Calculated properties

Compound & Space group & Functional & Result \\
\hline
K$_2$NbO$_2$F$_3$ & Pnma, #62 & DFT-r2SCAN & mean atoms-in-molecules (AIM) charge on K 0.90 e; mean atoms-in-molecules (AIM) charge on Nb 2.91 e; mean atoms-in-molecules (AIM) charge on O -1.16 e; mean atoms-in-molecules (AIM) charge on F -0.79 e \\
ScSn & Cmcm, #63 & DFT-r2SCAN & real dielectric function ε$_1$(633 nm) 3.7; imaginary part of the dielectric function at 633 nm 15 \\
Sr6Ga2Bi & Immm & DFT-r2SCAN & shortest Ga–Ga distance 2.54 angstrom; NN Sr–Ga separation 3.24 angstrom; NN Sr–Bi separation 3.53 angstrom \\
Mg$_3$Ag$_7$In$_2$ & I4/mmm, #139 & DFT-r2SCAN & absorptive part of the interband relative permittivity at 0.5 eV 62; absorptive part of the interband relative permittivity at 0.75 eV 22; absorptive part of the interband relative permittivity at 1 eV 13; absorptive part of the interband relative permittivity at 1.25 eV 6.0; absorptive part of the interband relative permittivity at 1.5 eV 4.6; absorptive part of the interband relative permittivity at 2 eV 17 \\
Na$_2$AgPaCl$_8$ & P2/m, #10 & r²SCAN+rVV10 & calculated smallest valence-to-conduction band separation at the same k-point 0.77 eV; calculated energy gap including spin-orbit interaction 0.59 eV \\
GdMnCl$_6$ & C2, #5 & r²SCAN+U+rVV10 shifted to the HSE06 gap & static index of refraction (electronic only) 1.94; ε$_{inf}$ 3.78; refractive index at 589 nm 1.99; static electronic birefringence 0.125; birefringence at a wavelength of 589 nm 0.311; photon energy hν at the 1 per micron onset of direct absorption 1.63 eV \\
Ag$_2$CuCl$_2$F & Cmc2$_1$, #36 & r²SCAN+rVV10 & effective mass of electrons along the crystallographic b axis 0.77 m_e; effective electron mass in the a direction 0.85 m_e; electron effective mass m$_e$* along the c direction 0.95 m_e \\
iron(II) perrhenate & C2/m, #12 & r²SCAN+U+rVV10 & effective mass of electrons at an angle of 3° to the crystallographic a axis 0.96 m_e; effective mass of electrons along the crystallographic b axis 2.2 m_e; conduction-band effective mass at 3° from the normal to the (001) plane 3.0 m_e \\
NiRu$_5$ & Amm2, #38 & DFT-r2SCAN & formation energy from the elements 0.06 eV atom⁻¹ \\
DyRhGe & Pnma, #62 & DFT-r2SCAN & mean atoms-in-molecules (AIM) charge on Dy 1.57 e; mean atoms-in-molecules (AIM) charge on Rh -1.04 e; mean atoms-in-molecules (AIM) charge on Ge -0.53 e \\
Na$_2$Sr$_6$Rh & Fm$\bar{3}$m, #225 & DFT-r2SCAN & zz component of the Na electric-field-gradient tensor in its principal axis system 0.00 ×10²¹ V/m²; zz component of the Sr electric-field-gradient tensor in its principal axis system -3.76 ×10²¹ V/m²; asymmetry parameter of the electric field gradient at Sr 0.00; size of the Sr NMR quadrupolar coupling C$_Q$ 27.7 MHz; highest pure quadrupole resonance frequency of strontium 4.62 MHz; zz component of the Rh electric-field-gradient tensor in its principal axis system 0.00 ×10²¹ V/m² \\
C$_{14}$H$_{12}$CuN$_6$O$_2$S$_2$ & P$\bar{1}$, #2 & r²SCAN+rVV10 & ΔE$_{hull}$ 207 meV per atom; cohesive energy 5.00 eV atom⁻¹; theoretical density 1.71 g/cm^3 \\